DFT results

Task: estimate the LDA on r2SCAN+rVV10 geometries result for a free-standing (100) slab of polar orthorhombic (Pca21) ZrO2 with 6 cation layers (c-axis polarization, substitution of 2 F for one O on both sides of the slab (2 per side, cell area 26 Å²)) (remark: not checked against measurements).
Answer: surface energy per unit area (mean of both faces, relative to the crystal and free HF and H2O at 0 K) -1.2 J/m^2, E_form referenced to monoclinic P21/c bulk and free molecular HF and H2O at 0 K -270.2 meV per cation, energy of the uncleaved crystal above the bulk monoclinic phase (space group P21/c) 40.1 meV per cation, reaction energy relative to the bare film per O replaced by 2 F, consuming HF and releasing H2O (negative if favorable) -2.326 eV and abs. face-to-face vacuum-level offset 0.00 eV

Q: What does LDA on r2SCAN+rVV10 geometries give for a freestanding (111)-oriented monoclinic Hf0.5Zr0.5O2 (P21/c) thin film with a thickness of 5 cation layers (1 H2O adsorbed on each side of the slab per 49 Å² cell, alternating Hf and Zr cation planes) (remark: the same calculation in r2SCAN+rVV10 missed its lab check)?
A: The surface energy per unit area (mean of both faces, relative to the crystal and free H2O at 0 K) is 0.9 J/m^2 and the [E(slab + n H2O) − E(bare slab) − n E(H2O)]/n is -2.054 eV.

Q: What does HSE06 on r2SCAN+rVV10 geometries give for a free-standing (101) film of 5 cation layers cut from non-polar orthorhombic (Pbcn) HfO2 (indexed on a 4.9 × 5.7 × 5.2 Å cell, bare) (remark: not checked against measurements)?
A: The surface energy per unit area (mean of both faces) is 1.7 J/m^2, the ΔE vs. bulk monoclinic (P21/c) is 917.6 meV per cation, the energy of the uncleaved crystal above the bulk monoclinic phase (space group P21/c) is 65.5 meV per cation and the abs. face-to-face vacuum-level offset is 0.00 eV.